First-principles data

Task: estimate the PBEsol on HSE06 bands + SOC result for Al₂PSb (P4̄m2, no. 115) (uniaxial strain ε = +1% along [100]).
Answer: electron mobility along the stress direction at 300 K 878.9 cm²/(V s)

As measured, BN (zincblende, F-43m) has an electron mobility of 200 cm²/(V s) (n-type, highest achieved, donor density 6e16 cm-3).
Q: What does PBEsol on HSE06 bands + SOC give for c-BN (uniaxial strain ε = +1.2% along [001]) (remark: doubtful)?
A: The electron mobility along the stress direction at 300 K is 1386 cm²/(V s).